DFT results

Compound; Symmetry; System; Theory; Remark; Result
the gas-phase reaction [In(OMe)3]2 → 2 In(OMe)3; -; -; a collision-limit estimate on ωB97M-V//PBE0-D3(BJ); not checked against measurements; "log10(k∞,max/s⁻¹) at 200 °C -6.0; log10(k∞,max/s⁻¹) at 300 °C -1.7; log10(k∞,max/s⁻¹) at 400 °C 1.4"
Si₃₂C₁₆O₄₈H₃₂ supercell representing OSG (SiCOH) with one CH₂ bridge per three oxygen bridges; -; reaction Si-O + HBr → Si-Br + H-O of one molecule with one Si-O bond, at a representative 1.6 Å Si–O bond, attacked Si coordinated by 4 O, leaving O by 2 Si, Si–O–Si angle 158°, before adsorption of the molecule; r²SCAN+rVV10; the glass is a bond-switching model; "Bader charge on Si at the site of attack 3.27 e; QTAIM charge of the leaving O atom -1.64 e"
nitrogen substituting for oxygen in amorphous indium gallium zinc oxide (In:Ga:Zn = 2:3:1); -; O site originally coordinated by two Ga (1.88, 2.02 Å), one Zn (2.12 Å) and one In (2.22 Å); DFT-r2SCAN; "a learned potential made the glass; not checked against measurements, and a related check on crystals missed; one site in one model"; "ΔE_rxn of O vacancy filling (½N₂ reference, charge 0 → -1, E_F = E_C, negative when favored) -0.62 eV; ΔE_rxn of O vacancy filling (½N₂ reference, charge +2 → -1, E_F = E_C, negative when favored) 0.22 eV"
interstitial H₂ molecule in InGaZnO₄ (amorphous, 270 K/ps cooling); -; void-adjacent site average; HISS + transition-state theory with r²SCAN prefactors; "a learned potential made the glass; not checked against measurements"; "log10 of the lowest-energy-barrier H₂ hop rate per second at 100 °C (charge 0) 2.7; log10 of the lowest-energy-barrier H₂ hop rate per second at 250 °C (charge 0) 5.4; log10 of the lowest-energy-barrier H₂ hop rate per second at 400 °C (charge 0) 7.0"
amorphous mixed oxide of indium, gallium and zinc in the atomic proportions 2:2:1; -; O atom (bonded to 1 In, 1 Ga and 2 Zn at 1.86 to 2.16 Å), defect-free quenched configuration #8; LAK on r²SCAN geometries; "such values missed their lab check; a learned potential made the glass"; ¹⁷O quadrupolar coupling constant C_Q 2.65 MHz
YPtAs; #194; DFT-r2SCAN optimised crystal structure; HSE06 + Boltzmann transport with a constant mean free path; "the same calculation in r2SCAN missed its lab check; so anisotropic that a polycrystal's value can lie far from the mean"; "ordinary R_H at 295 K (H ∥ a, low-field limit, negative if electron-like) -10.9 ×10⁻¹⁰ m³/C; low-field ordinary Hall coefficient R_H at 295 K for B ∥ c 25.6 ×10⁻¹⁰ m³/C; directionally averaged low-field Hall coefficient R_0 at T = 295 K 1.29 ×10⁻¹⁰ m³/C"
the reaction MoF5(g) + 13/4 SiH3Cl(g) → MoSi2(s) + 5/4 SiF4(g) + 13/4 H2(g) + 13/4 HCl(g); -; -; ωB97M(2) with measured sublimation enthalpies and rev-vdW-DF2's formation energy of the solid; the same calculation in ωB97M-V missed its lab check; reaction enthalpy at 298 K -6.48 eV
Rh6 cluster adsorbed on the clean (1̄11) surface of monoclinic HfO₂; -; putative global minimum, unreacted with the surface; DFT-PBEsol; the same calculation in r2SCAN+rVV10 missed its lab check; "energy per atom relative to the bulk metal 1.98 eV; E_b = (E_slab + n E_atom − E_cluster/slab)/n 4.69 eV; fragmentation energy into adsorbed clusters of 4 and 2 atoms 2.06 eV; fragmentation energy into adsorbed clusters of 3 and 3 atoms 3.38 eV"
the reaction PF3* → PF2* + F* on Rh(111); -; -; rev-vdW-DF2; -; "breaking P-F bond distance at the TS 2.23 Å; TS imaginary mode frequency with a frozen slab (absolute value) 192 cm-1; q_Bader(ads) at the TS -0.37 e; ZPE(TS) − ZPE(reactant state) -0.06 eV"
gaseous Ta(OEt)3; -; name: triethoxotantalum; B2GP-PLYP-D3(BJ)//ωB97X-D3(BJ); not checked against measurements; "vertical ionization potential 5.61 eV; adiabatic ionisation energy 5.49 eV"
an O vacancy holding two H in amorphous Ga-Zn oxide (Ga:Zn = 5:1); -; -; DFT-r2SCAN; "a learned potential made the glass; not checked against measurements"; "spread (1σ) over sites in the reaction energy per H of H₂ gas filling the vacancy, with charge 0 empty and 0 filled and the Fermi energy at the CBM 0.30 eV; spread (1σ) over sites in the reaction energy per H of H₂ gas filling the vacancy, with charge +2 empty and 0 filled and the Fermi energy at the CBM 0.28 eV"
hexafluorobutadiene adsorbed on bare Ru(0001); -; molecularly adsorbed at 0.99 per nm²; r²SCAN+rVV10; -; "slab deformation energy 0.25 eV; molecular deformation energy on adsorption 4.86 eV; adsorbate-slab interaction energy, excluding deformation energies -8.20 eV; nonlocal vdW term of the adsorption energy -0.75 eV"
freestanding 2-cation-layer (001) slab cleaved from bulk C2/m β-Ga₂O₃; -; bare slab, Miller indices for a 12.2 × 3.0 × 5.8 Å cell; r²SCAN+rVV10; "not checked against measurements; the film left that phase as it relaxed, and what it became depends on the search"; "excess stress per surface in the direction of the 3.04 Å cell edge (positive values tensile) -1.17 N/m; surface excess stress per side of the slab, at right angles to the 3.04 Å cell axis (negative if compressive) 5.06 N/m; excess shear stress abs(σ_12) per slab surface (axis 1 along the 3.04 Å lattice vector) 0.01 N/m"
first intermediate in the aqueous cleavage of the Si-N bond of SiF3-NHSiH3 (a cluster model of silicon nitride) by water (helped by ethylenediamine); -; "3 further explicit waters, etchant at 1 mol/L, associative path; at this point: adduct"; ωB97M-V/SMD//B3LYP-D4; -; "WBI of the Si–N bond to the leaving group 0.78; partial charge on the central Si from IAO population analysis 1.97 e; leaving N atom charge (IAO) -1.20 e; Wiberg bond index (WBI) for the new Si-O bond 0.56"
amorphous mixed oxide of indium, gallium and zinc in the atomic proportions 4:1:1; -; "H atom (neighbours In at 1.82 Å (which has 4 O), In at 2.10 Å (5 O); nearest O at 2.67 and 2.69 Å) at an O vacancy holding two H (charge 0; as two H on metals; the missing O was bonded to 3 In and 1 Zn; nearest metals In at 2.1 Å, In at 2.1 Å, In at 2.1 Å, In at 3.3 Å and In at 3.8 Å)"; DFT-r2SCAN; "such values missed their lab check, which had only other elements; a learned potential made the glass; includes a lasting rearrangement of the glass"; "²H QCC (C_Q) 0.040 MHz; quadrupole asymmetry parameter η 0.59"
isolated neutral Tc–Pb diatomic system; -; lowest-energy electronic solution found, classical scattering integral over the repulsive part of the pair potential, energy as E_CM; scalar-relativistic r²SCAN; not checked against measurements; "momentum-transfer cross section at 100 eV 5.73 Å²; momentum-transfer cross section at 300 eV 3.68 Å²; momentum-transfer cross section at 1000 eV 2.11 Å²; momentum-transfer cross section at 3000 eV 1.18 Å²"
non-crystalline SiO₂ with 4.1 surface OH groups per square nanometer; -; "reaction O-[C4H12NSi]* + Hf(OtBu)4 → O-Hf(OtBu)3* + [C4H12NSi]OtBu (Hf(OtBu)4 = tetrakis(tert-butoxo)hafnium) at a full inhibitor layer of bis(dimethylamino)dimethylsilane (bound by SiMe2(NMe2)2 + H* → SiC4H12N* + C2H7N; 2.1 per nm²), surface cell area 1.45 nm², p = 10 Pa"; transition-state theory on optB88-vdW//r²SCAN+rVV10; "not checked against measurements; crowded by its periodic images; one patch of a glass that a learned potential made; the slab has a lower form; with estimated vibrations"; log10(k/s⁻¹) from the adsorbed state at 250 °C -18.9
Pt(111)/w-Al₀.₆₇Sc₀.₃₃N(0001)/Pt(111) capacitor in short circuit; -; 8 cation planes thick, ordered alloy with zigzag chains of the rarer cation, fcc Pt strained to fit the film, abrupt single-domain model, with 2/3 N added for each outermost cation at its top interface, polarized away from the top interface, planes counted from the interface that the polarization points away from; r²SCAN+rVV10; "not checked against measurements; an electrode reconstructed"; "out-of-plane polar offset Δz(cation–anion) at cation plane 1 0.43 Å; out-of-plane polar offset Δz(cation–anion) at cation plane 2 0.50 Å; out-of-plane polar offset Δz(cation–anion) at cation plane 3 0.50 Å; out-of-plane polar offset Δz(cation–anion) at cation plane 4 0.50 Å; out-of-plane polar offset Δz(cation–anion) at cation plane 5 0.50 Å; out-of-plane polar offset Δz(cation–anion) at cation plane 6 0.50 Å"
gas-phase electron-impact dissociative ionization InHBr + e⁻ → H⁺ + InBr + 2e⁻; -; -; B2GP-PLYP-D3(BJ)//ωB97X-D3(BJ); not checked against measurements; thermochemical onset at 0 K 14.23 eV
non-crystalline RuO₂ skin on Ru(0001) carrying 3.8 OH groups per nm² (native oxide of ruthenium, modelled); -; "tricarbonyl(trimethylenemethane)ruthenium adsorbed on a full inhibitor layer of aniline (bound by aniline + OH* → C6H6N* + H2O; 3.8 per nm²), surface cell area 1.57 nm², p = 10 Pa"; transition-state theory on r²SCAN+rVV10; "not checked against measurements; one patch of a glass that a learned potential made; with estimated vibrations"; base-10 logarithm of the equilibrium fractional coverage of the intact adsorbate at 250 °C, without reactions -9.3
Si substituting for Mo at the coincidence interface of tetragonal MoSi2(110) with Ti(0001); -; antisite coverage of one per 0.71 nm², surface unit cells matched 4:9, relative rotation 0.1°, 2.8% and 2.5% strain on Ti; DFT-r2SCAN; "not checked against measurements; an idealized interface, with no sites tried inside the Ti"; lowest segregation energy, referenced to a substitutional site in bulk MoSi₂ (negative values favour segregation) -4.97 eV
interstitial H near the interfaces of the HfO₂/SiO₂/Si(110) structure; -; 0.1 Å into the amorphous SiO2 from interface 3, the second interface of SiO2 with HfO2, bonded to 1 O at charge +1, bonded to 2 Hf at charge -1; HISS; "one site in one model; shallow levels aren't counted"; "most stable defect charge state with the Fermi energy at the top of the silicon valence band 1 e; most stable charge state for a Fermi level at the Si conduction-band edge -1 e"
amorphous SiOCN (hydrogen content 11 at.%, cell composition Si₄₀O₄₀N₁₈C₁₀H₁₄); -; reaction Si-O + HF → Si-F + H-O of one molecule with one Si-O bond, one scissile bond of 1.63 Å selected for a low-lying transition state, with 4 O around the target Si and 2 Si around the leaving O, whose other bond is at 144° to it; r²SCAN+rVV10; "not checked against measurements; the glass is a bond-switching model"; pre-reaction complex (PRC) formation energy from the free gas molecule and the empty glass host -0.60 eV
diamond cubic silicon; #227; complex of substitutional B and substitutional Zn, charge 0, spin 1/2, about Cs symmetry, nucleus: Si with 4 Si at 2.35 to 2.37 Å, 2.35 Å from the atom with the most spin, mean of 2 alike; PBEsol on HSE06 geometries; "the ground state is unsure; probably depends on the cell's size; the isotropic part lacks core polarization"; "Si-29 contact hyperfine constant -4.98 MHz; anisotropic part b of the silicon-29 hyperfine interaction (where A∥ = a + 2b) -3.77 MHz"